Computed values

MoReS₂Se₂, nanosheet by WC → work function 4.24 eV